Simulation summary

Task: estimate the HSE06 result for a defect pair of a Ga substitutional on Zr and an O vacancy defect in monoclinic ZrO2 (space group P2_1/c) (charge +2, spin 1/2, on the O site with 3 Zr at a mean 2.09 Å, about C1 symmetry, nucleus: Ga with 5 O at 1.92 to 2.03 Å, part of the defect, 1.97 Å from the atom with the most spin) (remark: the isotropic part lacks core polarization).
Answer: ⁶⁹Ga isotropic hyperfine coupling -80.7 MHz and axial hyperfine coupling constant b of ⁶⁹Ga (with A∥ = a + 2b) 0.77 MHz

Task: estimate the optB88-vdW//rev-vdW-DF2 result for the reaction SiH3Cl* → SiH3* + Cl* on Si-terminated tetragonal WSi2(112) precovered with 4.8 CH3 per nm² (1.24 nm² cell) (remark: the same calculation in rev-vdW-DF2 missed its lab check on clean surfaces' barriers; the barrier may be too high, as the path starts above the reactants' lowest state; the surface itself rearranges; the layer rearranges into a higher form than its reference, and a lower one may exist; DFT didn't follow the whole path).
Answer: activation energy from the adsorbed reactant 1.53 eV, activation energy of the reverse reaction from the separately adsorbed products 1.18 eV and apparent activation energy relative to the gas-phase reactant 1.22 eV